Calculated properties

r2SCAN run on diffusion of the Sc self-interstitial along the Σ11 (113)[1-10] symmetric tilt grain boundary in L12 Al3Sc (remark: not checked against measurements; the defect's lowest form includes an antisite, and might come apart) finished: energy of the defect at the boundary minus that of the same defect in bulk Al3Sc = -2.10 eV
r2SCAN run on diffusion of the Sc self-interstitial along the coincidence interface of Al3Sc(111) with Ta-terminated WC-type TaN(0001), 1:4 supercell match, relative rotation 0°, with the strain (-1.6% and -1.6%) applied to TaN (remark: this method missed its lab check; an idealized interface; the defect's lowest form includes an antisite, and might come apart) finished: energy of the defect at the boundary minus that of the same defect in bulk Al3Sc = -0.60 eV
PBEsol run on diffusion of the Sc self-interstitial along the coincidence interface of Al3Sc(111) with N-terminated TiN(111), 1:4 supercell match, relative rotation 0°, with the strain (-3.4% and -3.4%) applied to TiN (remark: the same calculation in r2SCAN missed its lab check; an idealized interface; the defect's lowest form includes an antisite, and might come apart) finished: energy of the defect at the boundary minus that of the same defect in bulk Al3Sc = -1.95 eV